Calculated properties

GGA-PBEsol run on Au2CuSn (C2/m), at 0.5 GPa (remark: doubtful) finished: mean distance from the Au site to its 3 nearest neighbours = 2.701 Å